First-principles data

- Na3AsS3 (space group P213), Mg on Na's site, site 4a at 0.82 0.82 0.82: r2SCAN with HSE06 band edges (remark: further charges may be stable) 0–0 transition energy for hole capture starting from charge state -1 2.21 eV, Franck-Condon shift dFC for capture of a hole by a center of charge -1 0.69 eV, mean energy of the phonons coupled to hole capture by a centre of charge -1 25 meV, Huang–Rhys factor (lower bound) for hole capture in the -1 charge state 27.8, classical hole capture barrier (q = -1) 0.83 eV, PL band maximum ħω_max for radiative capture of a VBM hole in charge state -1 1.52 eV
- HfI4 (space group C2/c, #15), Sc substituting for Hf (Sc_Hf): DD-RSH-CAM (remark: further charges may be stable) (0/+) CTL above the VBM 0.62 eV, (0/+) CTL below the CBM 2.96 eV, (-/0) CTL above the VBM 1.18 eV, (-/0) CTL below the CBM 2.40 eV
- Bi3In5S12 (space group C2/m, #12), Pb substituting for Bi (Pb_Bi), 4i site at (0.45, 0, 0.29), under the growth conditions most favorable for the defect: r2SCAN with HSE06 band edges defect formation energy with EF halfway between the VBM and CBM 0.04 eV
- NdRhSi2 (space group Cmcm), (110) surface, ending in Nd over Si: DFT (r2SCAN) mean of the two principal surface stresses (tension positive) 1.6 N/m